LDA run on FeB-type NiY, La_Y defect, 1 in 16 finished: density of states within about 0.4 eV of the Fermi level = 0.764 states/eV per atom